{"formula": "bare (010) face of beta-Ga2O3", "case": "surface Ga atom (bonded to 3 O, and to C of the adsorbate; 0.1 Å above the adsorbate-free surface's top heavy atom; one of 2 alike) beside reacted AlMe3 (split into C2H6Al (on Ga and O) and CH3 (on Ga)), adsorption density 0.73 nm⁻²", "xc": "r2SCAN+rVV10", "remark": "the surface is metastable, as it has a lower form; other products may be lower", "d_min(Ga–O) [Å]": 1.86, "max. Ga-O bond distance [Å]": 1.95, "length of the Ga-C bond to the adsorbed species [Å]": 1.95}